With r2SCAN+U+rVV10, we obtain for Cd2MnI6 in No. 162 an electron effective mass m* of 0.79 mₑ.
Calculations on C6H4HgN4S2 in No. 15 with r2SCAN+rVV10 yield an electron effective mass m* of 4.60 mₑ.
Calculations on Cs4Hg2PbSn in No. 38 with r²SCAN yield an electron effective mass m* of 0.67 mₑ.
Calculations on PdAu2F8 in C2/m with r2SCAN+rVV10 yield an electron effective mass m* of 0.76 mₑ.
With r²SCAN, we obtain for MnGa2S4 in Pm an electron effective mass m* of 0.67 mₑ.
Calculations on C2H5Cu2N5O5S in No. 14 with r2SCAN+rVV10 yield an electron effective mass m* of 14.00 mₑ.
Calculations on LaPuN3 in No. 2 with r²SCAN yield an electron effective mass m* of 1.60 mₑ.
Calculations on Sr5VN5 in No. 57 with r²SCAN yield an electron effective mass m* of 0.57 mₑ.
With r2SCAN+rVV10, we obtain for Fr2RbAt3 in No. 164 an electron effective mass m* of 0.28 mₑ.
Calculations on V2O3F2 in P-1 with r2SCAN+U yield an electron effective mass m* of 3.20 mₑ.
With r2SCAN+rVV10, we obtain for C13H8BrI2NO in No. 2 an electron effective mass m* of 8.80 mₑ.
With r2SCAN+U, we obtain for Cu2FeAlO4 in P-3m1 an electron effective mass m* of 2.80 mₑ.